Calculations on the recoil ejection of SiCl from the surface of pristine Si(100) in the p(2×2) buckled-dimer reconstruction after an uptake of 3.4 HCl nm⁻² (kick along the outward normal to the group SiCl as a whole, which has 3 Si-Si bonds to the surface and whose Si lies 1.95 Å below the highest atom, 1.18 nm² cell at 0 K, one trajectory after a recoil of 10.13 eV) with r2SCAN molecular dynamics yield a largest slab-atom displacement at the moment the ejected SiCl comes clear of 1.06 Å.